| compound | symmetry | case | method | remark | result |
|---|---|---|---|---|---|
| tetragonal Nb5CrMn4 | P4/mmm, #123 | (110) facet, 8.6 Å thin film | r²SCAN+rVV10 | - | magnetization M 0.54 μB/atom |
| monoclinic BeZn6S4Te3 | Cm, #8 | Cu atom occupying a Zn lattice site (CuZn) (site 3 of 6), substituted fraction x = 1/12 | hybrid DFT (HSE06) | doubtful | total spin magnetic moment of the cell 0.000 μB; largest on-site spin moment 0.000 μB |
| triclinic In4Ga3As3Sb4 | P1, #1 | Cd atom occupying an In lattice site (CdIn) (site 1 of 4), substituted fraction x = 1/8 | DFT (PBEsol) | doubtful | ΔE_sub 0.41 eV |
| tetragonal ZrPd2Ag | P4/mmm, #123 | neutral Pd vacancy (VPd), 32-site supercell | DFT (r2SCAN) | - | mean radial displacement of the defect's first coordination shell (positive outward) -0.055 Å; maximum host-atom displacement 0.139 Å |
| orthorhombic TiB (titanium monoboride) | Pnma, #62 | Pb atom occupying a Ti lattice site (PbTi), Pb doping level: 25% | HISS | - | electronic density of states near the Fermi level (within about 0.4 eV) 0.201 states/eV per atom |
| tetragonal Fe5WSi4 | P4/mmm, #123 | (110) facet, 5.8 Å thin film | hybrid DFT (HSE06) | doubtful: it includes the strain energy of another functional's geometry | surface energy σ 2.79 J m-2 |
| trigonal PbVAsO6 | P312, #149 | (11-20) facet, 7.5 Å thin film | HISS+SOC | - | calculated direct gap E_g,dir 3.686 eV |
| LaCN2F | Cmcm | (100) surface, 3.8 Å film | hybrid DFT (HSE06) | doubtful | surface energy σ 0.36 J m-2 |
| monoclinic RuNi4Si10 | C2/m, #12 | Co atom occupying a Ni lattice site (CoNi) (site 2 of 2), substituted fraction x = 1/12 | SevenNet-0 (machine-learned potential) | doubtful: the cells may differ in a second way, such as a distortion that only some of them made, so their differences needn't come from the stated change | ΔE_sub -0.99 eV |
| trigonal MoVSe2Te2 | P3m1, #156 | W atom occupying a Mo lattice site (W_Mo), substituted fraction x = 1/4 | r²SCAN+rVV10 | - | ΔE_sub 0.54 eV |
| monoclinic Ti8Ir2Ga | C2/m, #12 | (100) facet, 11.3 Å thin film | hybrid DFT (HSE06) | - | E_vac − E_F 3.88 eV |
| TiMnRhCo | F-43m | (110) surface, 4.2 Å film | DFT (PBEsol) | - | magnetization M 1.02 μB/atom |